Calculated properties

With transition-state theory on rev-vdW-DF2//r²SCAN+rVV10, we obtain for the reaction Ru(CO)3(C4H5)* + H2 → Ru(CO)2(C4H5)(H2)* + CO on wurtzite CoO(0001) with 5.7 bridging OH per nm² (a model of cobalt's native oxide), carrying the product of Ru(tmm)(CO)3 → C7H5O3Ru* + H* (by C-H scission, and then H2O leaves to the gas, taking the surface's OH with it) (1.40 nm² slab cell, gas phase at 10 Pa) (remark: not checked against measurements; a lower path may exist; the precursor's own reaction is doubtful; this method nearly closes the oxide's gap) an activation energy of the reaction from the adsorbed state, from the local Arrhenius slope at 250 °C of 1.28 eV, a log10 of the first-order rate constant for reaction of the adsorbed species, in s⁻¹, at 250 °C of -1.2, a decadic logarithm of the reverse reaction rate constant, k in s⁻¹, at 250 °C of 7.2 and a log10 of the probability of reaction per gas-surface collision at 250 °C of -15.4.
With transition-state theory on optB88-vdW//r²SCAN+rVV10, we obtain for the reaction [C7H17NO2Si]H* + Ru(EtCp)2 → [C7H17NO2Si]Ru(EtCp)* + EtCpH (Ru(EtCp)2 = bis(ethylcyclopentadienyl)ruthenium) at a full inhibitor layer of (3-aminopropyl)triethoxysilane (bound by APTES + H* → SiC7H18NO2* + C2H6O; 0.7 per nm²) on methylated a-SiO2 representing SiOCH, with surface densities of 2.8 nm⁻² for Si-CH3 and 1.4 nm⁻² for OH (1.45 nm² slab cell, gas phase at 10 Pa) (remark: not checked against measurements; an unconfirmed saddle; one patch of a glass that a learned potential made; the slab may have a lower form; with estimated vibrations) an activation energy of the reaction from the adsorbed state, from the local Arrhenius slope at 250 °C of 2.01 eV, a log10 of the first-order rate constant for reaction of the adsorbed species, in s⁻¹, at 250 °C of -6.2, a decadic logarithm of the reverse reaction rate constant, k in s⁻¹, at 250 °C of 12.9 and a log10 of the probability of reaction per gas-surface collision at 250 °C of -18.0.
With transition-state theory on r²SCAN+rVV10, we obtain for the reaction O-H* + HfCl4 → O-HfCl3* + HCl at a full inhibitor layer of (dimethylamino)trimethylsilane (bound by SiMe3(NMe2) + H* → SiC3H9* + C2H7N; 2.3 per nm²), less one molecule per cell, on rutile SnO2(110) bearing 4.7 on-top (terminal) OH and 4.7 bridging OH per square nanometre (1.29 nm² slab cell, gas phase at 10 Pa) (remark: not checked against measurements; an unconfirmed saddle; sensitive to the slab's thickness; with estimated vibrations) an activation energy of the reaction from the adsorbed state, from the local Arrhenius slope at 250 °C of 0.84 eV, a base-10 logarithm of the Arrhenius A factor for reaction from the adsorbed precursor state in s⁻¹ at 250 °C of 13.1, a log10 of the first-order rate constant for reaction of the adsorbed species, in s⁻¹, at 250 °C of 5.0, a decadic logarithm of the reverse reaction rate constant, k in s⁻¹, at 250 °C of 10.7 and a log10 of the probability of reaction per gas-surface collision at 250 °C of 0.0.
Calculations on the reaction Ru(tmm)(CO)3 → Ru(CO)3* + tmm* (Ru(tmm)(CO)3 = tricarbonyl(trimethylenemethane)ruthenium) at a full inhibitor layer of octylphosphonic acid (bound by OctPO3H2 → PC8H18O3* + ½ H2; 5.4 per nm²) on bare Cu(111) (1.48 nm² cell, gas at 10 Pa) with transition-state theory on r²SCAN+rVV10 (remark: not checked against measurements; a structure isn't fully relaxed; a surface atom is drawn up, over an unknown barrier; from a constrained structure, not a true saddle; its electronic state is in doubt; the inhibitors move aside, over an unknown barrier; with estimated vibrations) yield an activation energy of the reaction from the adsorbed state, from the local Arrhenius slope at 250 °C of 4.66 eV, a base-10 logarithm of the Arrhenius A factor for reaction from the adsorbed precursor state in s⁻¹ at 250 °C of 13.3, a log10 of the first-order rate constant for reaction of the adsorbed species, in s⁻¹, at 250 °C of -31.6 and a log10 of the probability of reaction per gas-surface collision at 250 °C of -47.0.
With transition-state theory on rev-vdW-DF2//r²SCAN+rVV10, we obtain for the reaction Mo(PhEt)2 → Mo(PhEt)* + PhEt (Mo(PhEt)2 = bis(ethylbenzene)molybdenum) on amorphous MoO3 surface bearing 4.1 OH groups per square nanometer, a model of the native oxide on Mo metal (1.46 nm² slab cell, gas phase at 10 Pa) (remark: this method missed its lab check on sticking probabilities; a lower path may exist; an upper limit; from a constrained structure, not a true saddle; one patch of a glass that a learned potential made; with estimated vibrations) an activation energy of the reaction from the adsorbed state, from the local Arrhenius slope at 250 °C of 0.89 eV, a log10 of the first-order rate constant for reaction of the adsorbed species, in s⁻¹, at 250 °C of 4.1 and a log10 of the probability of reaction per gas-surface collision at 250 °C of 0.0.
Calculations on the reaction Mo(NtBu)2(NMe2)* + H2 → MoH(NtBu)(NHtBu)(NMe2)* on a-HfO2 (6.7 OH/nm²) after the reaction O-H* + Mo(NtBu)2(NMe2)2 → O-Mo(NtBu)2(NMe2)* + HNMe2 (2.39 nm² slab cell, gas phase at 10 Pa) with transition-state theory on rev-vdW-DF2//r²SCAN+rVV10 (remark: not checked against measurements; one patch of a glass that a learned potential made; other bonds change too; the reference surface relaxed to a lower form; with estimated vibrations) yield an activation energy of the reaction from the adsorbed state, from the local Arrhenius slope at 250 °C of 1.26 eV, a log10 of the first-order rate constant for reaction of the adsorbed species, in s⁻¹, at 250 °C of -1.9, a decadic logarithm of the reverse reaction rate constant, k in s⁻¹, at 250 °C of 3.2 and a log10 of the forward rate per site in s⁻¹ at 250 °C, ignoring the reverse reaction of -9.6.
Calculations on the reaction HfCl4 → HfCl3* + Cl* at a full inhibitor layer of trimethylamine (bound by NMe3 → C3H8N* + ½ H2; 3.4 per nm²) on bare W(110) (1.48 nm² cell, gas at 10 Pa) with transition-state theory on optB88-vdW//r²SCAN+rVV10 (remark: not checked against measurements; from a constrained structure, not a true saddle; the inhibitors move aside, over an unknown barrier; the top may be a constrained point on the way into the layer; with estimated vibrations) yield an activation energy of the reaction from the adsorbed state, from the local Arrhenius slope at 250 °C of 0.22 eV.
Calculations on the reaction O-H* + MoCl5 → O-MoCl4* + HCl at a full inhibitor layer of FC6H4NH2 (bound by FC6H4NH2 + OH* → C6H5NF* + H2O; 3.6 per nm²), less one molecule per cell, on amorphous Al2O3 with 7.2 OH per nm² (1.11 nm² cell, gas at 10 Pa) with transition-state theory on r²SCAN+rVV10 (remark: not checked against measurements; one patch of a glass that a learned potential made; the slab has a lower form; with estimated vibrations) yield an activation energy of the reaction from the adsorbed state, from the local Arrhenius slope at 400 °C of 1.15 eV, a base-10 logarithm of the Arrhenius A factor for reaction from the adsorbed precursor state in s⁻¹ at 400 °C of 14.5, a log10 of the first-order rate constant for reaction of the adsorbed species, in s⁻¹, at 400 °C of 5.9 and a log10 of the probability of reaction per gas-surface collision at 400 °C of -2.1.